DFT results

## Al3Cu2 (#164), freestanding 0.61-nm-thick (11-20)-oriented thin film, 3 atomic layers
RPBE on rescaled r²SCAN geometries results
remark: not checked against measurements
energy per atom relative to the bulk crystal at 0 K: 0.264 eV/atom
excess energy normalized by the nominal surface area at 0 K: 0.86 J/m^2

## Ti (P63/mmc), free-standing 0.79 nm diameter [0001] nanowire, 13 atoms per repeat
RPBE on rescaled r²SCAN geometries results
remark: not checked against measurements; partly reconstructed from the ideal cut
energy per atom relative to the bulk crystal at 0 K: 1.085 eV/atom
excess energy normalized by the nominal surface area at 0 K: 1.93 J/m^2

## Al3Ni2 (#164), freestanding 0.4-nm-thick (11-20)-oriented thin film, 2 atomic layers
RPBE on rescaled r²SCAN geometries results
remark: not checked against measurements
energy per atom relative to the bulk crystal at 0 K: 0.662 eV/atom
excess energy normalized by the nominal surface area at 0 K: 1.52 J/m^2

## AlSc (#221), freestanding 1.18-nm-thick (100)-oriented thin film, 7 atomic layers, both faces Al-terminated
PBEsol on rescaled r²SCAN geometries results
remark: not checked against measurements
per-atom excess energy E_exc vs. bulk (0 K, extra atoms vs. Al metal): 0.251 eV/atom
surface energy per nominal area at 0 K (excess atoms referenced to Al metal): 1.26 J/m^2

## TiAl3 (#139), isolated [001] wire in vacuum, 0.43 nm in diameter,, D022 structure, 8 atoms per repeat, as Al6Ti2
PBEsol on rescaled r²SCAN geometries results
remark: not checked against measurements; partly reconstructed from the ideal cut
energy per atom relative to the bulk crystal at 0 K: 1.954 eV/atom
excess energy normalized by the nominal surface area at 0 K: 2.17 J/m^2

## Rh (#225), isolated [110] wire in vacuum, 1.67 nm in diameter,, 43 atoms per repeat
RPBE on rescaled r²SCAN geometries results
remark: not checked against measurements
energy per atom relative to the bulk crystal at 0 K: 0.427 eV/atom
excess energy normalized by the nominal surface area at 0 K: 2.03 J/m^2

## TaN (Fm-3m), free-standing 1.76 nm thick (100) film, 8 atomic layers
RPBE on rescaled r²SCAN geometries results
remark: not checked against measurements
energy per atom relative to the bulk crystal at 0 K: 0.017 eV/atom
excess energy normalized by the nominal surface area at 0 K: 0.23 J/m^2

## WC (#187), freestanding 3.03-nm-thick (10-10)-oriented thin film, 24 atomic layers, unlike faces with the top one C-terminated
PBEsol on rescaled r²SCAN geometries results
remark: not checked against measurements
energy per atom relative to the bulk crystal at 0 K: 0.171 eV/atom
excess energy normalized by the nominal surface area at 0 K: 4.01 J/m^2